Simulation summary

We ran LAK ΔSCF on r²SCAN geometries on an O atom (neighbours Ga at 1.98 Å (which has 4 O), Zn at 2.01 Å (4 O), In at 2.09 Å (5 O), Zn at 2.22 Å (5 O); 2.31 Å from the defect) at an O vacancy holding one H (charge -1; as H on metal; the missing O was bonded to 2 In and 1 Ga; nearest metals In at 1.4 Å, In at 2.1 Å, Ga at 2.7 Å, Ga at 3.2 Å and Zn at 3.2 Å) in amorphous InGaZnO4 of low density (5.53 g/cm³) (remark: not checked against measurements; a learned potential made the glass; it may ionize in a larger cell; metals trap two of the electrons, and in HSE06 such forms are almost never as stable as charge +1; without the cell's charged background, about 0.2 eV higher per unit of positive charge) and found that its oxygen 1s core-level binding energy minus its mean value in the film without defects is -0.62 eV.